Simulation summary

Task: estimate the DFT (r2SCAN) result for Na3Sc(BO3)2 (P21/c).
Answer: magnitude of e²qQ/h at the B site 2.63 MHz and highest zero-field quadrupole resonance frequency of the B nuclei 1.31 MHz

Task: estimate the GW (G₀W₀@r2SCAN) result for Sr2ZnN2 (I4/mmm).
Answer: calculated direct band gap 1.98 eV, QP weight at the VBM 0.72, spectral weight of the quasiparticle peak at the CBM 0.78, calculated E_g (with SOC) 1.95 eV and calculated smallest direct gap including spin–orbit coupling (SOC) 1.95 eV

Task: estimate the r2SCAN+rVV10 result for triclinic C26H24N6O8 (P-1, no. 2).
Answer: average volume per atom 8.7 Å³ per atom

Task: estimate the r2SCAN+rVV10 result for monoclinic PSF3 (P2_1/c, no. 14).
Answer: Bader partial charge averaged over P sites 3.42 e, Bader partial charge averaged over S sites -0.96 e and Bader partial charge averaged over F sites -0.82 e